First-principles data

[r2SCAN meta-GGA] AlGa5Sc2 [Pbam]: mean Bader basin volume (Sc) = 11.2 Å³, mean Bader basin volume (Ga) = 19.4 Å³, mean Bader basin volume (Al) = 15.2 Å³
[r2SCAN meta-GGA] LaZn2Al [Cmcm]: width of hyperbolic range = 0.00 eV, mean interband ε2 from 800 to 2500 nm = 40
[r2SCAN meta-GGA] RuV2Ti2 [I4/mmm] (remark: With all its spins parallel, the crystal lies 59 meV per spin above this order in r2SCAN, which is far less than in the model. So its spins don't follow the model, and none of these values can be relied on): mean spins with what they induce (V) = 1.73 μB
[r2SCAN meta-GGA] ScGa2 [Imma]: states at the Fermi level = 0.51 per eV per atom
[r2SCAN+rVV10] CdC10N2H8I2 [Cmmm]: energy above hull = 194 meV/atom, cohesive energy = 4.85 eV/atom, density = 2.73 g/cm³, formation energy with spin-orbit coupling = -0.085 eV/atom
[r2SCAN+rVV10] Ac2GeI2 [P-3m1]: formation energy = -1.46 eV/atom
[r2SCAN+rVV10] Hg2TlKCl6 [C2/c]: formation energy = -1.20 eV/atom
[r2SCAN+rVV10] RhLa5Se4 [I4/mmm]: interband ε2 (0.5 eV) = 62, interband ε2 (0.75 eV) = 26, interband ε2 (1 eV) = 13, interband ε2 (1.25 eV) = 7.0, interband ε2 (1.5 eV) = 6.9, interband ε2 (2 eV) = 3.9
[r2SCAN meta-GGA] ScRhCuIn [F-43m]: absorption of a small sphere in water (400 to 700 nm) = 18 μm²/μm³, absorption of a small sphere in water (700 to 1350 nm) = 7.6 μm²/μm³
[r2SCAN meta-GGA] PaMnAgS4 [Imma]: hole mass (along b) = 0.72 m_e, hole mass (along a) = 0.79 m_e, hole mass (along c) = 27 m_e
[r2SCAN meta-GGA] ScTaFe2 [P4/mmm]: interband ε2 (3 eV) = 24, interband ε2 (5 eV) = 15
[r2SCAN meta-GGA] ZnIrNiSr [R3m]: bulk modulus = 84 GPa
[r2SCAN meta-GGA] Ba4Cd3Tl [I4/mmm]: nearest neighbours (Ba–Cd) = 3.67 Å, nearest neighbours (Ba–Tl) = 3.67 Å
[r2SCAN meta-GGA] Ru10Nb5TiB4 [P4/m]: mean interband ε2 from 800 to 2500 nm = 16
[r2SCAN meta-GGA] CdNaGe [Imm2]: absorption of a small sphere in water (400 to 700 nm) = 9.5 μm²/μm³, absorption of a small sphere in water (700 to 1350 nm) = 5.0 μm²/μm³
[r2SCAN+rVV10] CrSeS [P63mc]: bulk over shear modulus = 1.71, longitudinal sound speed = 3.84 km/s, transverse sound speed = 2.20 km/s, mean sound speed = 2.45 km/s, Debye temperature = 275 K, minimum lattice thermal conductivity = 0.65 W/(m K)
[r2SCAN meta-GGA] Sr4AgGa [C2/c]: mean Bader charge (Sr) = 1.11 e, mean Bader charge (Ag) = -1.81 e, mean Bader charge (Ga) = -2.62 e
[r2SCAN meta-GGA] CaAu2Zn2In [P-3m1]: colour CIELAB (L*) = 87, colour CIELAB (a*) = -3, colour CIELAB (b*) = 2, colour CIELAB (C*) = 3
[r2SCAN+U] TiVO4 [Cm]: elastic constant (C46) = -6.4 GPa
[r2SCAN meta-GGA] Pd9MnTi2 [P4/mmm]: bulk modulus = 181 GPa
[r2SCAN meta-GGA] LaPtSi3 [I4mm]: states at Fermi level with spin-orbit coupling = 0.26 per eV per atom, cohesive energy with spin-orbit coupling = 5.47 eV/atom
[r2SCAN meta-GGA] AlRuTh [Pnma]: states at the Fermi level = 0.49 per eV per atom
[r2SCAN meta-GGA] Ag3Au2Ga3 [Cmcm]: plasma frequency = 5.19 eV, rms Fermi velocity = 8.27 ×10⁵ m/s, resistivity times mean free path = 16.0 ×10⁻¹⁶ Ω m², lowest plasma frequency = 5.04 eV, highest plasma frequency = 5.44 eV, resistivity times mean free path along best axis = 15.3 ×10⁻¹⁶ Ω m²
[r2SCAN meta-GGA] SnHgCu2TeS3 [Cm]: mean Bader charge (Cu) = 0.48 e, mean Bader charge (Hg) = 0.44 e, mean Bader charge (Sn) = 1.30 e, mean Bader charge (Te) = -0.30 e, mean Bader charge (S) = -0.80 e